Simulation summary

compound; case; functional; remark; result
β-Si3N4(0001) with surface densities of 6.0 nm⁻² for NH2 and 6.0 nm⁻² for NH; "band of the Ru-C stretch of CH bonded to two C and Ru (mixed with the Ru-C stretch of C bonded to three C and Ru; one mode per cell) at the reacting site after the step N-H* + Ru(EtCp)(dmpd) → N-Ru(EtCp)* + Hdmpd (dmpd = 2,4-dimethylpentadienyl), supercell cross-section 1.5 nm²"; rev-vdW-DF2; the product may have lower forms; bond length averaged over the stretching bonds 2.103 Å
amorphous In-Ga-Zn-O (In:Ga:Zn = 10:1:1); In atom (bonded to 6 O at 2.11 to 2.25 Å) (the higher in coupling of 2 such), defect-free quenched configuration #5; r2SCAN with semicore states; "such values missed their lab check, which had only other elements; a learned potential made the glass"; nuclear quadrupole interaction constant C_Q(¹¹⁵In) 159 MHz